RPBE//rev-vdW-DF2 predicts that AlH2(Me-amd)(ads) on Rh(111) (Me-amd: N,N'-dimethylacetamidinate) (remark: the same calculation in rev-vdW-DF2 missed its lab check; a bond is so stretched that an adsorbate may be little more than its pieces; some starts fell apart, so it may be short-lived) has an adsorption energy (negative if bound) of -2.62 eV and a formation energy (against Al(s), CH4(g), NH3(g) and H2(g)) of 2.36 eV.